We ran r²SCAN on LiCoPdF6 (space group Pnn2) and found that its volume is 11.2 Å³/atom.

When NiMnTe2 (space group P-3m1) is calculated with r²SCAN, the volume is 21.7 Å³/atom.

When CuMnCrO₄ (space group Imma) is calculated with r²SCAN, the volume is 10.1 Å³/atom.

We ran r2SCAN+rVV10 on LaOs₂Ge₂ (space group I4/mmm) and found that its volume is 18.7 Å³/atom.

We ran rev-vdW-DF2 on N₂IO₆Br (space group P1) and found that its volume is 18.4 Å³/atom.

We ran r2SCAN+rVV10 on CdHfBr₆ (space group P3̄1c) and found that its volume is 30.8 Å³/atom.

When FeO(SO4) (space group C2/c) is calculated with r2SCAN+U, the volume is 11.7 Å³/atom.

When Ti6FeSb (space group P42/mnm) is calculated with r²SCAN, the volume is 16.8 Å³/atom.

When FeGeAs₂ (space group I4̄2d) is calculated with PBE, the volume is 22.1 Å³/atom.

We ran r2SCAN+rVV10 on RhSbO₄ (space group I4₁md) and found that its volume is 11.1 Å³/atom.

We ran r²SCAN on Ni21Ga2B6 (space group Fm-3m) and found that its volume is 9.6 Å³/atom.

When NbVO₅ (space group Pmn2₁) is calculated with r²SCAN, the volume is 13.1 Å³/atom.